With optB88-vdW//rev-vdW-DF2, we obtain for N2H4* → 2 NH2* on F-precovered Mo(321) (10.8 F/nm²) (1.11 nm² cell) (remark: the same calculation in rev-vdW-DF2 missed its lab check on clean surfaces' barriers; any barrier to entering the layer is left out) an apparent activation barrier, referenced to the gas-phase reactant of -0.67 eV.
Calculations on a freestanding (001)-oriented tetragonal Hf0.5Zr0.5O2 (P42/nmc) thin film with a thickness of 6 cation layers (indexed on a 3.6 × 3.6 × 5.2 Å cell, Hf and Zr in alternate planes, bare) with HSE06 on r²SCAN+rVV10 geometries (remark: not checked against measurements; it may have no barrier to the lower form; only metastable) yield an E_surf (mean of both faces) of 1.30 J/m^2, a ΔE_tot w.r.t. the bulk P21/c phase of 470.5 meV per cation and an absolute electrostatic potential energy difference between the vacuum regions on either side of the slab of 0.00 eV.
With r²SCAN+rVV10, we obtain for the etch step (*N)2SiF2 + H2O(g) + H2O(g) → (*N)SiF2(OH) + *NH + H2O(g) (H2O breaking the Si-N back bond, with a second H2O as the proton's relay; once the site has reacted with 1 HF; the site also has a dative bond to *NH2) on NH2/NH-terminated β-Si3N4(0001) (6.0 NH2/nm², 6.0 NH/nm²) (1.50 nm² cell) a slab valence band maximum (VBM) including surface states, relative to vacuum, before reaction of -4.58 eV and an E_LUMO − E_vac of the slab before reaction of -0.71 eV.
Calculations on an O vacancy in the interfacial region of orthorhombic Hf0.5Zr0.5O2(100) on amorphous Al2O3 (5.9 Å into the orthorhombic Hf0.5Zr0.5O2 from interface 1, at a site bonded to 1 Hf + 2 Zr) with hybrid DFT (HSE06) (remark: one site in one model) yield a total spin magnetic moment (q = 0) of 0.00 μB and a shortest Hf-Zr distance across the vacancy in charge state 0 of 3.43 Å.
Calculations on the gas-phase ligand exchange WH(O)F3 + SiH4 → WH2(O)F2 + SiH3F with transition-state theory with Eckart tunneling on PW6B95-D3(BJ)//ωB97X-D3(BJ) (ωB97X-V for some structures) (remark: not checked against measurements; part of the path wasn't followed, so the barrier may be higher) yield a log₁₀[k∞(100 °C)/(cm³ molec⁻¹ s⁻¹)] of -23.0, a log₁₀[k∞(200 °C)/(cm³ molec⁻¹ s⁻¹)] of -20.9, a log₁₀[k∞(300 °C)/(cm³ molec⁻¹ s⁻¹)] of -19.6 and a log₁₀[k∞(400 °C)/(cm³ molec⁻¹ s⁻¹)] of -18.6.
With r²SCAN with half a core hole, we obtain for an O atom (neighbours Ga at 1.82 Å (which has 4 O), Ga at 1.86 Å (4 O), Zn at 1.98 Å (4 O)) in amorphous In-Ga-Zn-O (In:Ga:Zn = 1:1:2) (defect-free, quenched sample 8, 1 eV broadening, energy scale calibrated to ZnO's measured peak) (remark: not checked against measurements; a learned potential made the glass) a maximum cross section σ_max of the sole O K-edge absorption peak of 1.31 Mb.
Calculations on Zn-doped Si (Fd-3m, 3.9×10²⁰ cm⁻³, 0.781 at.% substitutional Zn) (periodic array of neutral dopants, at the undoped r2SCAN lattice, no spin-orbit coupling) with TASK on r²SCAN geometries (remark: not checked against measurements; its carriers are neither clearly free nor bound) yield a ΔE_CBM (doped minus undoped, host cores aligned) of 0.046 eV, a remaining spectral weight at the bottom of the conduction band of 98 %, a Zn-projected weight of the conduction-band edge of 0.4 % and a minority-minus-majority spin splitting of the conduction band minimum (CBM) of 0.001 eV.
With hybrid DFT (HSE06), we obtain for Ru on Ti's site in rutile TiO2 [P42/mnm] (net spin 2 μB at charge 0 and 1 μB at charge -1) (remark: depends on the cell's size; such energies were too low in their lab check) a vertical emission energy for radiative capture of an electron by the defect in charge state 0 of 0.56 eV and a vertical defect-to-conduction-band transition energy, initial charge -1 of 1.99 eV.
With binary-encounter-Bethe (BEB) theory on G0W0 levels//ωB97X-D3(BJ), we obtain for gaseous Se(NCO)2 (name: bis(isocyanato)selenium) (remark: not checked against measurements) an ionization rate constant Kiz for Maxwellian electrons at Te = 2 eV of 2.8e-16 m³/s, an ionization rate constant Kiz for Maxwellian electrons at Te = 3 eV of 2.2e-15 m³/s, an ionization rate constant Kiz for Maxwellian electrons at Te = 5 eV of 1.5e-14 m³/s and an ionization rate constant Kiz for Maxwellian electrons at Te = 10 eV of 8e-14 m³/s.
With HSE06-D3(BJ)//r²SCAN+rVV10 with a CCSD(T) cluster correction, we obtain for the etch step (*O)2SiF2 + Cl2(g) → (*O)SiClF2 + *OCl (Cl2 breaking the Si-O back bond; once the site has reacted with 1 HF) on noncrystalline SiO2 surface with 4.1 OH per 100 Å² (at the Si that starts bonded to F at 1.57, F at 1.58, O at 1.60 and O at 1.61 Å, whose 1.60 Å bond breaks, 1.45 nm² cell) (remark: not checked against measurements; one patch of a glass that a learned potential made; one site of one small amorphous model; the surface is metastable, as it has a lower form) an initial-state adsorption energy Ead (negative for binding) of -0.47 eV and an energy of the product state with respect to the non-interacting reactants of 1.21 eV.
Calculations on a single Mo adatom on Ag(111) under 3% of biaxial tension with r²SCAN+rVV10 yield a shortest adatom–Ag bond length at the global-minimum site of 2.81 Å, an adatom height at the lowest-energy site, relative to the outermost atom of the clean surface of 2.19 Å, a q_Bader at the most stable adsorption site of 0.35 e, an absolute value of the Hirshfeld-projected spin moment on the adatom, most stable site of 4.66 μB and an energy of the hcp hollow relative to the fcc hollow of 0.009 eV.
Calculations on Sb on Mg's site in MgO [Fm-3m] (charge -1, no free-carrier scattering, 1e20 defects/cm³, 300 K, relaxation-time approximation) with r²SCAN + T-matrix and Boltzmann transport (remark: this method missed its lab check on dopants that give free carriers; the defect's scattering is probably a little low; may not be converged in the phonon mesh) yield a phonon frequency at 50% cumulative lattice thermal conductivity of 7.8 THz and a phonon mean free path at 50% cumulative thermal conductivity of 11 nm.
Calculations on the reaction Ga (second layer) + Si (top layer) → Ga (top layer) + Si (second layer) (direct exchange between the top two layers; the two bonded atoms swap places directly, with no adatom or vacancy to help) on clean Si(001)-(2×1) (2.36 nm² cell) with HSE06-D3(BJ)//r²SCAN+rVV10 (remark: not checked against measurements; a bare dimer is flat rather than buckled in some state; its electronic state is in doubt) yield a forward barrier, highest climb from a minimum to a saddle point of 1.46 eV and a reverse barrier (largest rise from a minimum to a saddle) of 2.03 eV.
Calculations on an O atom (bonded to 3 Ga; 3.57 Å from the defect) at an O vacancy (charge 0; the missing O was bonded to 1 In, 1 Ga and 2 Zn; nearest metals Zn at 1.6 Å, Zn at 1.7 Å, In at 2.2 Å, Ga at 2.4 Å and Zn at 2.8 Å) in amorphous In-Ga-Zn-O (In:Ga:Zn = 1:3:6) with LAK on r²SCAN geometries (remark: such values missed their lab check; a learned potential made the glass) yield a ¹⁷O quadrupole coupling C_Q (eQV_zz/h) of 4.29 MHz.
Calculations on the Zr–Hf complex (Zr(Y)–Hf(Y)) in cubic Y2O3 (charge +1, spin 1/2, on the Y site with 6 O at a mean 2.28 Å and the Y site with 6 O at a mean 2.28 Å, about C1 symmetry, nucleus: Y with 6 O at 2.24 to 2.36 Å, 3.83 Å from the atom with the most spin) with r²SCAN on HSE06 geometries yield a net spin within the atom's Voronoi cell of 0.083 electrons.
Calculations on Ir replacing Al (Ir(Al)) in 2H-AlN (charge +1, spin 1/2, about C1 symmetry, nucleus: Al with 4 N at 1.87 to 1.88 Å, 3.25 Å from the atom with the most spin) with PBEsol on HSE06 geometries (remark: the isotropic part lacks core polarization) yield a ²⁷Al isotropic hyperfine coupling constant of 22.5 MHz and an axial part b of the aluminum-27 hyperfine interaction (A∥ = A_iso + 2b) of 2.17 MHz.